First-principles data

Q: What does DFT-PBE give for NiAlCo2 (#187)?
A: The calculated band gap E_g is 0.0 eV.